First-principles data

- a-Si3N4 with an areal density of 4.3 per nm² for NH2 and 4.3 per nm² for NH, reaction N-H* + HfCl4 → N-HfCl3* + HCl at a full inhibitor layer of dichlorodimethylsilane (bound by SiMe2Cl2 + H* → SiC2H6Cl* + HCl; 2.6 per nm²), less one molecule per cell,, 1.16 nm² supercell, gas pressure 10 Pa: transition-state theory on HSE06-D3(BJ)//r²SCAN+rVV10 (remark: not checked against measurements; from a constrained structure, not a true saddle; its edge-sharing tetrahedra may be unusually reactive; one patch of a glass that a learned potential made; the products lie above the transition state; the slab has a lower form; with estimated vibrations) Arrhenius activation energy Ea with the adsorbed state as initial state, T = 250 °C 1.16 eV, base-10 logarithm of the unimolecular rate constant from the adsorbed state in s⁻¹ at 250 °C 1.9, base-10 logarithm of the reactive sticking coefficient, 250 °C 0.0
- pristine (100) surface of TiN, reaction [C2H5S]* + Ru(tmm)(CO)3 → [C2H5S]Ru(tmm)(CO)2* + CO (Ru(tmm)(CO)3 = tricarbonyl(trimethylenemethane)ruthenium) at a full inhibitor layer of ethanethiol (bound by EtSH → C2H5S* + ½ H2; 5.0 per nm²), less one molecule per cell,, 1.78 nm² supercell, gas pressure 10 Pa: transition-state theory on rev-vdW-DF2//r²SCAN+rVV10 (remark: not checked against measurements; an unconfirmed saddle; with estimated vibrations) Arrhenius activation energy Ea with the adsorbed state as initial state, T = 250 °C 1.63 eV, base-10 logarithm of the unimolecular rate constant from the adsorbed state in s⁻¹ at 250 °C -2.6, log10 of the reverse rate constant in s⁻¹ at 250 °C 11.6, base-10 logarithm of the reactive sticking coefficient, 250 °C -13.7
- amorphous Al2O3 with 7.2 OH/nm², reaction OH* + OctSH → C8H17S* + H2O (OctSH = 1-octanethiol), 2.22 nm² supercell, gas pressure 10 Pa: transition-state theory on HSE06-D3(BJ)//r²SCAN+rVV10 (remark: r2SCAN+rVV10 missed its lab check on sticking probabilities; a lower path may exist; one patch of a glass that a learned potential made; the slab has a lower form) Arrhenius activation energy Ea with the adsorbed state as initial state, T = 250 °C 1.06 eV, base-10 logarithm of the unimolecular rate constant from the adsorbed state in s⁻¹ at 250 °C 1.9, log10 of the reverse rate constant in s⁻¹ at 250 °C 11.4, base-10 logarithm of the reactive sticking coefficient, 250 °C -5.1
- bare ruthenium(0001), reaction AlH3(NMe3) → AlH2(NMe3)* + H* (AlH3(NMe3) = trihydrido(trimethylamine)aluminium), 1.01 nm² supercell, gas pressure 10 Pa: transition-state theory on optB88-vdW//r²SCAN+rVV10 (remark: r2SCAN+rVV10 missed its lab check on sticking probabilities) Arrhenius activation energy Ea with the adsorbed state as initial state, T = 250 °C 0.10 eV, base-10 logarithm of the unimolecular rate constant from the adsorbed state in s⁻¹ at 250 °C 12.8, log10 of the reverse rate constant in s⁻¹ at 250 °C 12.9, base-10 logarithm of the reactive sticking coefficient, 250 °C 0.0
- bare tungsten(110), reaction HfCl4 → HfCl3* + Cl* at a full inhibitor layer of ethanol (bound by EtOH → C2H5O* + ½ H2; 6.7 per nm²), 1.48 nm² supercell, gas pressure 10 Pa: transition-state theory on r²SCAN+rVV10 (remark: not checked against measurements; from a constrained structure, not a true saddle; includes a rearrangement of the surface; the inhibitors move aside, over an unknown barrier; the top may be a constrained point on the way into the layer; with estimated vibrations) Arrhenius activation energy Ea with the adsorbed state as initial state, T = 250 °C 1.10 eV, log10 of the prefactor of the reaction from the adsorbed state in s⁻¹ at 250 °C 12.1, base-10 logarithm of the unimolecular rate constant from the adsorbed state in s⁻¹ at 250 °C 1.6, base-10 logarithm of the reactive sticking coefficient, 250 °C -12.0
- Si(100)-(2×1), with one Cl on each dimer atom, reaction Cl* + Si2H6 → H* + SiH2(SiH3)Cl, 1.18 nm² cell, gas at 10 Pa: transition-state theory on rev-vdW-DF2//r²SCAN+rVV10 (remark: this method missed its lab check on sticking probabilities; a lower, reacted state exists) Arrhenius activation energy Ea with the adsorbed state as initial state, T = 250 °C 1.43 eV, base-10 logarithm of the unimolecular rate constant from the adsorbed state in s⁻¹ at 250 °C -2.7, log10 of the reverse rate constant in s⁻¹ at 250 °C 1.2, base-10 logarithm of the reactive sticking coefficient, 250 °C -16.4
- Cu2O(100) with 5.6 bridging OH per 100 Å² (model for the native oxide on copper), reaction O-H* + MoF6 → O-MoF5* + HF, 1.43 nm² supercell, gas pressure 10 Pa: transition-state theory on HSE06-D3(BJ)//r²SCAN+rVV10 (remark: r2SCAN+rVV10 missed its lab check on sticking probabilities; a spin crossing wasn't calculated; a structure isn't fully relaxed; an electron probably moves on adsorption; its electronic state is in doubt; the adsorbed molecule is an ion) Arrhenius activation energy Ea with the adsorbed state as initial state, T = 250 °C 0.59 eV, base-10 logarithm of the unimolecular rate constant from the adsorbed state in s⁻¹ at 250 °C 5.9
- amorphous HfO2 with 6.7 OH per nm², reaction C5H13O3Si* + H2 → C5H14O3Si + H* at a full inhibitor layer of trimethoxy(propyl)silane (bound by Si(nPr)(OMe)3 + H* → SiC5H13O2* + CH4O; 2.5 per nm²), 1.19 nm² cell, gas at 10 Pa: transition-state theory on ωB97M-V//r²SCAN+rVV10 (remark: r2SCAN+rVV10 missed its lab check on layers' densities and losses; a higher saddle may lie on the way; an approximate top, which may be no true saddle; an unconfirmed saddle; one patch of a glass that a learned potential made; the reference surface relaxed to a lower form; the saddle may be that of another motion; with estimated vibrations) Arrhenius activation energy Ea with the adsorbed state as initial state, T = 250 °C 1.78 eV, base-10 logarithm of the unimolecular rate constant from the adsorbed state in s⁻¹ at 250 °C -7.5, log10 of the reverse rate constant in s⁻¹ at 250 °C 12.6, base-10 logarithm of the reactive sticking coefficient, 250 °C -20.7
- amorphous SiO2 with 4.1 OH/nm², reaction [C2H3O2]* + Mo(NMe2)4 → NMe2* + [C2H3O2]Mo(NMe2)3 (Mo(NMe2)4 = tetrakis(dimethylamido)molybdenum) at a full inhibitor layer of acetic acid (bound by AcOH + OH* → C2H3O2* + H2O; 3.4 per nm²), 1.45 nm² supercell, gas pressure 10 Pa: transition-state theory on HSE06-D3(BJ)//r²SCAN+rVV10 (remark: not checked against measurements; an unconfirmed saddle; one patch of a glass that a learned potential made; the slab has a lower form; with estimated vibrations) Arrhenius activation energy Ea with the adsorbed state as initial state, T = 250 °C 0.59 eV, base-10 logarithm of the unimolecular rate constant from the adsorbed state in s⁻¹ at 250 °C 7.4, log10 of the reverse rate constant in s⁻¹ at 250 °C 3.9, base-10 logarithm of the reactive sticking coefficient, 250 °C -10.7
- amorphous MoO3 with 4.1 OH per nm² (a model of molybdenum's native oxide), reaction O-H* + HfCl4 → O-HfCl3* + HCl at a full inhibitor layer of aniline (bound by aniline + OH* → C6H6N* + H2O; 2.7 per nm²), 1.46 nm² cell, gas at 10 Pa: transition-state theory on optB88-vdW//r²SCAN+rVV10 (remark: not checked against measurements; from a constrained structure, not a true saddle; one patch of a glass that a learned potential made; with estimated vibrations) Arrhenius activation energy Ea with the adsorbed state as initial state, T = 250 °C 0.46 eV, base-10 logarithm of the unimolecular rate constant from the adsorbed state in s⁻¹ at 250 °C 8.7, base-10 logarithm of the reactive sticking coefficient, 250 °C 0.0
- bare copper(111), reaction [C2H5O]* + Hf(MeCp)2Me(OMe) → Me* + [C2H5O]Hf(MeCp)2(OMe) (Hf(MeCp)2Me(OMe) = methoxo(methyl)bis(methylcyclopentadienyl)hafnium) at a full inhibitor layer of ethanol (bound by EtOH → C2H5O* + ½ H2; 4.7 per nm²), 1.48 nm² supercell, gas pressure 10 Pa: transition-state theory on optB88-vdW//r²SCAN+rVV10 (remark: not checked against measurements; an unconfirmed saddle; with estimated vibrations) Arrhenius activation energy Ea with the adsorbed state as initial state, T = 250 °C 1.26 eV, base-10 logarithm of the unimolecular rate constant from the adsorbed state in s⁻¹ at 250 °C 0.6, log10 of the reverse rate constant in s⁻¹ at 250 °C -4.9, base-10 logarithm of the reactive sticking coefficient, 250 °C -11.2
- 4H-SiC(0001):H (one Si–H bond per topmost Si), reaction Si-H* + BuSH → Si-SBu* + H2 (BuSH = butanethiol), 0.98 nm² supercell, gas pressure 10 Pa: transition-state theory on rev-vdW-DF2//r²SCAN+rVV10 (remark: this method missed its lab check on sticking probabilities; on the hexagonally stacked one of this polytype's two terraces) Arrhenius activation energy Ea with the adsorbed state as initial state, T = 250 °C 2.04 eV, base-10 logarithm of the unimolecular rate constant from the adsorbed state in s⁻¹ at 250 °C -7.9, log10 of the reverse rate constant in s⁻¹ at 250 °C -12.2, base-10 logarithm of the reactive sticking coefficient, 250 °C -21.8
- bare Mo(110), reaction TiCl4 → TiCl2* + Cl* + Cl* (in which further bonds part too), 1.12 nm² cell, gas at 10 Pa: transition-state theory on optB88-vdW//r²SCAN+rVV10 (remark: r2SCAN+rVV10 missed its lab check on sticking probabilities; a higher saddle may lie on the way; an unconfirmed saddle; the adsorbed molecule has a nearly broken bond; the saddle may be that of another motion; with estimated vibrations) Arrhenius activation energy Ea with the adsorbed state as initial state, T = 250 °C 0.01 eV, base-10 logarithm of the unimolecular rate constant from the adsorbed state in s⁻¹ at 250 °C 12.2, log10(forward TOF / s⁻¹) at 250 °C, without the back reaction 4.2
- amorphous WO3 with 4.1 × 10¹⁴ OH/cm² (model of W native oxide), reaction O-H* + Ru(tmm)(CO)3 → O-Ru(CO)3(tmm·H)* (Ru(tmm)(CO)3 = tricarbonyl(trimethylenemethane)ruthenium) at a full inhibitor layer of trimethoxy(propyl)silane (bound by Si(nPr)(OMe)3 + H* → SiC5H13O2* + CH4O; 2.0 per nm²), less one molecule per cell,, 1.46 nm² supercell, gas pressure 10 Pa: transition-state theory on optB88-vdW//r²SCAN+rVV10 (remark: not checked against measurements; an unconfirmed saddle; one patch of a glass that a learned potential made; with estimated vibrations) Arrhenius activation energy Ea with the adsorbed state as initial state, T = 250 °C 0.89 eV, base-10 logarithm of the unimolecular rate constant from the adsorbed state in s⁻¹ at 250 °C 4.1, log10 of the reverse rate constant in s⁻¹ at 250 °C 7.5, log10(forward TOF / s⁻¹) at 250 °C, without the back reaction -0.2